Computed values

[transition-state theory on rev-vdW-DF2//r2SCAN+rVV10] hydroxylated monoclinic ZrO2 (-111) surface with a bridging OH density of 4.5 nm⁻², reaction O-H* + Hf(NMe2)4 → O-Hf(NMe2)3* + HNMe2 (Hf(NMe2)4 = tetrakis(dimethylamido)hafnium) at a full inhibitor layer of butanal (bound by butanal + H* → C4H9O*; 3.0 per nm²), less one molecule per cell,, surface cell area 1.33 nm², p = 10 Pa (remark: not checked against measurements; an unconfirmed saddle; with estimated vibrations): activation energy for reaction out of the adsorbed state from the Arrhenius equation at 250 °C = 0.47 eV, log10[k(250 °C)/s⁻¹] for the adsorbed precursor state reacting = 8.6, log10 of the reverse rate constant in s⁻¹ at 250 °C = 10.0, base-10 logarithm of the reactive sticking coefficient, 250 °C = -2.9
[rev-vdW-DF2] reaction Mo((CH3)3CN)2(NH)* → Mo((CH3)3CN)2N* + H* on Mo/N-terminated β-Mo2N(001) (remark: the program warned about an electronic state): stretched N-H bond length in the TS geometry (bond breaking) = 1.43 angstrom, imaginary frequency of the transition state (magnitude, rigid slab) = 1259 cm-1, net QTAIM charge on the adsorbate in the transition state = -1.32 e, ZPE difference between transition state and initial state = -0.20 eV
[RPBE + defect scattering theory] Cu (copper) (Fm-3m, no. 225), I on a lattice site (ICu): Δρ_0/c in the dilute limit = 9.41 μΩ cm per at.%
[hybrid DFT (HSE06)] 4H-silicon carbide, Ni replacing Si (NiSi), lattice site of multiplicity 2 and Wyckoff letter b, bonded to 4 C, bond lengths averaging 1.89 Å (remark: this method missed its lab check on levels): zero-phonon transition energy for hole capture by the q = -2 defect = 2.28 eV, reorganisation energy λ for hole capture by a centre of charge -2 = 0.30 eV, mean energy of the phonons coupled to hole capture by a centre of charge -2 = 91 meV, lower bound on the electron–phonon coupling strength (Huang–Rhys S) for hole capture at defect charge -2 = 3.2, crossing-point barrier for nonradiative multiphonon hole capture by the center in charge state -2 = 3.30 eV, photoluminescence peak energy for radiative recombination of a valence-band hole with the defect in charge state -2 = 1.98 eV